First-principles data

Ga4Se3S (P3m1), neutral Ga-on-Se antisite (site 1 of 3), 32-atom cell | LAK (remark: doubtful: the moment doesn't fit the electron count, so bands are partly filled on this k-mesh) | net spin moment of the cell: 0.778 μB | largest spin moment on one atom: 0.170 μB
BaSr$_2$O$_3$(10$\bar{1}$0) surface (P$\bar{3}$m1, trigonal), 12.8 Å thick | HSE06@PBE | computed smallest direct gap: 2.276 eV
ordered GaP$_{0.875}$As$_{0.125}$ (F$\bar{4}$3m, cubic), Si at the P position (site 2 of 2), 7.14% Si-doped | DFT-LDA (remark: doubtful) | net spin moment of the cell: 0.178 μB | largest spin moment on one atom: 0.027 μB
alpha-cristobalite-like CO2 (P41212) | HSE06@PBE | computed widest gap near the Fermi level: 9.022 eV | computed gap between filled and empty levels: 9.022 eV
LiH(001) surface (Fm$\bar{3}$m, cubic), 10.1 Å thick | rSCAN | electron affinity: 1.62 eV
Ge$_2$Sb$_2$Se$_5$ (P$\bar{3}$m1, trigonal) | LDA (VWN) (remark: doubtful: the gap is so narrow that the bands may be crossed or inverted) | computed smallest direct gap: 0.137 eV
MgAl(001) surface (P2/m, monoclinic), 15.1 Å thick | GGA-PBE | density of states within about 0.2 eV of the Fermi level: 0.382 states/eV per atom
corundum-type In2O3 (R-3c), (0001) surface, 12.1 Å film | r²SCAN | surface energy: 1.36 J/m²
quartz (SiO$_2$) (P3$_2$21, trigonal), (0001) slab, 11.0 Å thick | GGA-PBE | distance between the film's outermost nuclei: 10.31 Å | shortest distance between two atoms: 1.533 Å
HfTi$_2$NbN$_4$ (P3m1, trigonal), Zr at the Ti position (site 1 of 2), 1 out of 8 | SevenNet-l3i5 (machine-learned potential) | substitution energy: 0.12 eV
WCrO4 (P-421m) | r²SCAN (remark: doubtful: the average over energy may be far from the value at the Fermi level itself, and can even change the other way) | density of states within about 0.4 eV of the Fermi level: 0.100 states/eV per atom
ZrMo$_3$Te$_8$ (Pm, monoclinic), Br at the Te position (site 3 of 8), 1 out of 16 | rVV10 | substitution energy: -0.56 eV
CdZn5S4Se2 (P3m1) | HSE06@PBE | computed widest gap near the Fermi level: 2.276 eV | computed gap between filled and empty levels: 2.276 eV
Sb$_2$Te$_3$ (R$\bar{3}$m, rhombohedral), isolated sheet, 2 monolayers | PBE+D3 | ionization potential: 4.65 eV
ordered GaSe$_{0.5}$S$_{0.5}$ (Cm, monoclinic), isolated sheet, 1-layer | r2SCAN+D3(BJ) | electron affinity: 3.62 eV
ordered Hf$_{0.25}$Ti$_{1.75}$N (Amm2, orthorhombic), P at the N position (site 1 of 3), 1 out of 8 | GGA-PBEsol | density of states within about 0.4 eV of the Fermi level: 0.514 states/eV per atom